First-principles data

RPBE//r2SCAN+rVV10 run on W(110) with 5.3 Cl per nm² on its terrace, etch step *WOCl2 + *Cl → WOCl3(g) (the W is an adatom, and takes Cl from the terrace), 1.13 nm² cell (remark: not checked against measurements) finished: reaction energy to the adsorbed products, before desorption = -0.03 eV
HSE06 ΔSCF on r2SCAN+rVV10 geometries run on a-HfO₂ functionalized with OH at 6.7 groups/nm², Cl atom (in AlCl2; bonded to Al; accepting 2 H bonds from O) of the adsorbed product of the step O-H* + AlCl3 → O-AlCl2* + HCl, θ = 0.84 nm⁻² (remark: its lab check passed, but had no case like this; one small patch, and a learned potential made the glass; the product may have lower forms) finished: Cl 2p3/2 BE (vs. E_vac of the adsorbate-free surface, one-point calibration to experiment) = 203.62 eV
DD-PBE0 on HSE06 geometries run on hexagonal gallium nitride, Mn_Ga–Li_Ga complex, charge -2, spin 2, about Cs symmetry, nucleus: Ga with 4 N at 1.89 to 1.96 Å, 3.15 Å from the atom with the most spin, mean of 2 alike finished: e²qQ/h for ⁶⁹Ga = -15.5 MHz, Voronoi spin population of the atom = 0.016 electrons
B3LYP-D4/C-PCM run on second transition state in the aqueous cleavage of the Si-N bond of Si(NHSiH3)(NH2)2-NH2 (a cluster model of silicon nitride) by two HF, 3 further explicit waters, etchant at 1 mol/L, its parts already together, associative path; at this point: 2 H transfers finished: interatomic distance r(Si-N) for the bond to the departing group = 1.752 angstrom, magnitude of the unstable-mode frequency = 610 1/cm